DFT results

Q: What does HSE06 on r²SCAN+rVV10 geometries give for wurtzite GaN doped with 25% B on the cation sites (cell and ions relaxed to zero stress, single Ga₃₆B₁₂N₄₈ SQS cell) (remark: this method missed its lab check)?
A: The calculated energy gap (counting any defect levels) is 3.86 eV.

Q: What does HSE06 on r²SCAN+rVV10 geometries give for α-PbO2-type TiO2 with 2 Er for Ti and 1 O vacancy in 12 formula units (lowest arrangement found, stress-free, space group P1) (remark: not checked against measurements; the α-PbO2-type cell is partly reconstructed; the α-PbO2-type cell's phonons weren't tested; 4f levels left out)?
A: The calculated energy gap is 4.33 eV.

Task: estimate the HSE06 on r²SCAN+rVV10 geometries result for cubic zinc-blende GaN with 4.17% of the cations substituted by Mg and 2.08% by Nb (cell and ions relaxed to zero stress, single Ga₄₅Mg₂NbN₄₈ SQS cell) (remark: this method missed its lab check).
Answer: calculated energy gap (counting any defect levels) 2.76 eV

Q: What does HSE06 on r²SCAN+rVV10 geometries give for polar orthorhombic (space group No. 29) ZrO₂ with Sn on 6.25% of cation sites and uncompensated V_O on 1.56% of the O sublattice (no applied stress, one quasirandom Zr₃₀Sn₂O₆₃ supercell, single-domain homogeneous reversal, Pbcm-mediated, O crossing from one side of the cation planes to the other)?
A: The calculated energy gap (at the transition state) is 3.65 eV.

Task: estimate the r²SCAN+rVV10 result for the P21/c monoclinic phase of HfO₂ with Ce dopants occupying 6.25% of cation sites (cell and ions relaxed to zero stress, single Hf₃₀Ce₂O₆₄ SQS cell) (remark: not checked against measurements).
Answer: calculated energy gap (counting any defect levels) 2.45 eV

Q: What does HSE06 on r²SCAN+rVV10 geometries give for rutile TiO2 with 1 Mg for Ti and 1 O vacancy in 8 formula units (lowest arrangement found, (001) film at +2% biaxial strain, space group Cm) (remark: not checked against measurements)?
A: The calculated energy gap is 3.84 eV.

Task: estimate the HSE06 on r²SCAN+rVV10 geometries result for a (110) superlattice of rock-salt MgO and BeO (4 and 2 cation planes in turn, stress-free, space group P21) (remark: not checked against measurements).
Answer: calculated energy gap 6.71 eV

Task: estimate the r²SCAN+rVV10 result for the 180° polarization domain wall on (112̄0) in wurtzite-structure BeO ({11-20} inversion domain boundary, biaxially strained by -4% in the plane normal to [0001]) (remark: not checked against measurements; small changes of the gap are unreliable).
Answer: calculated energy gap (of a single domain, on the supercell's k-mesh) 9.02 eV, calculated energy gap (with the walls, on the supercell's k-mesh) 9.09 eV, VBM position relative to the single-domain VBM -0.05 eV and conduction band offset relative to a single domain 0.02 eV

Q: What does HSE06 on r²SCAN+rVV10 geometries give for (Al, V) co-doped TiO₂ in the α-PbO₂ structure (1 Al and 1 V on Ti sites per 16 f.u.) (stress-free C2 structure, lowest-energy arrangement identified) (remark: not checked against measurements; the α-PbO2-type cell's phonons weren't tested)?
A: The calculated energy gap is 3.61 eV.

Q: What does HSE06 give for polar orthorhombic (Pca21) HfO2 with Sc on 3.12% of the cation sites and H on 1.56% of the anion sites (stress-free, one quasi-random Hf31ScO63H cell) (remark: not checked against measurements)?
A: The calculated energy gap (counting any defect levels) is 5.98 eV.

Q: What does HSE06 on r²SCAN+rVV10 geometries give for polar orthorhombic (Pca21) HfO₂ with Dy on 6.25% of the cation sites and compensating vacancies on 1.56% of the O sites (no applied stress, one quasirandom Hf₃₀Dy₂O₆₃ supercell, single-domain homogeneous reversal by way of the T phase (P4_2/nmc)) (remark: the tetragonal structure is distorted; 4f levels left out)?
A: The calculated energy gap (at the transition state) is 5.47 eV.

Q: What does HSE06 give for polar orthorhombic (Pca21) Hf₀.₅Zr₀.₅O₂ with Bi on 18.8% of the cation sites and compensating vacancies on 4.69% of the O sites (cell and ions relaxed to zero stress, single Hf₁₃Zr₁₃Bi₆O₆₁ SQS cell) (remark: not checked against measurements)?
A: The calculated energy gap (counting any defect levels) is 4.06 eV.

Task: estimate the HSE06 on r²SCAN+rVV10 geometries result for Zn and Zr co-doped wurtzite GaN (12.5% and 12.5% of cation sites, respectively) (stress-free, one Ga₃₆Zn₆Zr₆N₄₈ SQS, most favourable unconstrained ferroelectric reversal path identified in a cell of 48 f.u.).
Answer: calculated energy gap (at the transition state) 2.47 eV

Q: What does DD-PBE0 on r²SCAN+rVV10 geometries give for a rutile-based superlattice of TiO₂ and GeO₂ layered parallel to the (100) plane (P2/m symmetry, alternating blocks of 3 and 3 cation planes, mechanically free) (remark: not checked against measurements)?
A: The calculated energy gap is 3.23 eV.

Task: estimate the HSE06 on r²SCAN+rVV10 geometries result for wurtzite AlN doped with 33.3% In on the cation sites ((0001) film, +3% biaxial strain, Al₃₂In₁₆N₄₈ SQS cell, homogeneous polarization switching via the h-BN-like structure).
Answer: calculated energy gap (at the transition state) 2.76 eV

Q: What does PBEsol give for tetragonal (P42/nmc) Hf0.5Zr0.5O2 (clamped to the polar phase's (101) plane at +3% biaxial strain, in its own lowest orientation, one quasi-random Hf16Zr16O64 cell) (remark: not checked against measurements; the tetragonal cell is distorted, and is tetragonal only on average)?
A: The calculated energy gap is 4.17 eV.

Task: estimate the HSE06 on r²SCAN+rVV10 geometries result for barium-doped HfO₂, antipolar orthorhombic phase (Pbca), 3.12% of cation sites doped, 1.56% of oxygen sites vacant as compensation (polar-phase (111) in-plane lattice, ε∥ = -3%, this phase in its lowest-energy epitaxial orientation, single quasirandom Hf₃₁BaO₆₃ supercell) (remark: not checked against measurements).
Answer: calculated energy gap (counting any defect levels) 5.76 eV

Q: What does PBEsol give for non-polar orthorhombic (Pbcn) HfO2 with Ca on 3.12% of the cation sites, compensating vacancies on 1.56% of the O sites and uncompensated vacancies on 1.56% of the O sites (stress-free, one quasi-random Hf31CaO62 cell) (remark: not checked against measurements)?
A: The calculated energy gap (counting any defect levels) is 1.60 eV.

Task: estimate the PBEsol result for polar o-ZrO₂ co-doped on the cation sublattice with Lu (3.12%) and Ta (3.12%) (cell and ions relaxed to zero stress, single Zr₃₀LuTaO₆₄ SQS cell) (remark: not checked against measurements).
Answer: calculated energy gap (counting any defect levels) 3.63 eV

Q: What does HSE06 on r²SCAN+rVV10 geometries give for wurtzite AlN doped with 8.33% Sc on the cation sites ((0001) layer biaxially strained by -3%, one Al₄₄Sc₄N₄₈ quasirandom cell, no configurational averaging) (remark: this method missed its lab check)?
A: The calculated energy gap (counting any defect levels) is 5.80 eV.

Q: What does LDA give for Sn-alloyed SrTiO₃ perovskite with 3 Sn on the Ti sublattice per 8 formula units (SG P1, 1 SQS cell, unstressed) (remark: not checked against measurements)?
A: The calculated energy gap is 2.08 eV.

Q: What does r²SCAN+rVV10 give for layered hexagonal (held flat) GaN with Sc on 12.5% of the cation sites (stress-free, one quasi-random Ga42Sc6N48 cell) (remark: the same calculation in HSE06 missed its lab check)?
A: The calculated energy gap (counting any defect levels) is 1.96 eV.

Task: estimate the PBEsol result for a (110) superlattice of rock-salt MgO and BeO (5 and 1 cation planes in turn, stress-free, space group Pm) (remark: not checked against measurements).
Answer: calculated energy gap 4.61 eV

Task: estimate the HSE06 on r²SCAN+rVV10 geometries result for hexagonal CaGeO₃ with 4H stacking (P31c, stress-free) (remark: not checked against measurements; the 4H hexagonal cell's phonons weren't tested).
Answer: calculated energy gap 4.83 eV